Computed values

formula  space group  case  functional  remark  result
rutile GeO2  P42/mnm  Pt on Ge's site, charge 0, atom: Ge with 6 O at 1.86 to 1.92 Å, 2.9 Å from the defect  HSE06 ΔSCF on r²SCAN geometries  such values missed their lab check  Ge 2p binding energy shift with respect to the pristine bulk -0.16 eV
SiO2 on relaxed Si0.25Ge0.75(001)  -  Ge atom (bonded to 2 Si at 2.45 to 2.46 Å and 1 Ge at 2.54 Å; 0.0 Å from the defect's centre; 0.7 Å into the Si0.25Ge0.75 from the interface) at a Ge dangling bond (backed by two Si and one Ge) (charge -1; 0.7 Å into the Si0.25Ge0.75 from the interface) in a stack  HSE06 ΔSCF  atoms' shifts narrowly missed their lab check; one small model of the interface; the alloy is an ordered stand-in  Ge 2p XPS chemical shift relative to the average binding energy inside defect-free Si0.25Ge0.75 -1.18 eV
GeO2 on Ge(001)  -  Ge atom (bonded to 1 H at 1.51 Å, 1 O at 1.76 Å and 2 Ge at 2.43 to 2.45 Å; 0.9 Å into the Ge from the interface) in a stack  r²SCAN ΔSCF on HSE06 geometries  atoms' shifts narrowly missed their lab check; one small model of the interface  Ge 2p binding energy shift relative to the average inside the Ge layer 0.38 eV
diamond-cubic Ge  Fd-3m  B on Ge's site next to Sb on Ge's site, at the measured lattice, charge 0, atom: Ge with 3 Ge at 2.44 to 2.46 Å and 1 Sb at 2.65 Å, 2.6 Å from the defect  r²SCAN ΔSCF  such values missed their lab check; one k-point can split like atoms by about 0.3 eV  Ge 2p binding energy shift with respect to the pristine bulk 0.18 eV; initial-state contribution to the Ge 2p core-level shift relative to the perfect crystal 0.20 eV; screening contribution to the Ge 2p binding-energy shift with respect to the pristine crystal -0.02 eV
cubic yttrium oxide  -  Ge_Y–Al_Y, charge +1, on the Y site with 6 O at 2.28 Å and the Y site with 6 O at 2.25 to 2.33 Å, atom: Ge with 4 O at 1.78 to 1.83 Å, part of the defect  HSE06 ΔSCF on r²SCAN geometries  such values missed their lab check  Ge 2p core-level shift with respect to Ge_Y in the +1 charge state -0.19 eV
Si0.5Ge0.5 grown pseudomorphically on Si(001)  -  Ge atom (bonded to 3 Si at 2.38 to 2.40 Å and 1 Ge at 2.43 Å; 3.8 Å from the defect's centre; 0.7 Å into the Si0.5Ge0.5 from the interface) at a Ge vacancy (charge 0; 3.5 Å into the Si0.5Ge0.5 from the interface) in a stack  PBEsol ΔSCF on HSE06 geometries  atoms' shifts narrowly missed their lab check; one small model of the interface  Ge 2p BE shift vs. the same atom without the defect -0.13 eV; ΔEB^initial(Ge 2p) vs. the same atom without the defect -0.07 eV; screening part of the defect-induced Ge 2p core-level shift (same atom, with vs. without the defect) -0.06 eV
4H-silicon carbide  -  Ge_Si–B_C, 4H polytype, charge -1, on the C site with 4 Si at 1.89 Å and the Si site with 4 C at 1.89 to 1.90 Å, atom: Ge with 1 B at 1.95 Å and 3 C at 1.97 to 1.98 Å, part of the defect  PBEsol ΔSCF on r²SCAN geometries  such values missed their lab check  Ge 2p core-level shift with respect to Ge_Si in the 0 charge state -1.02 eV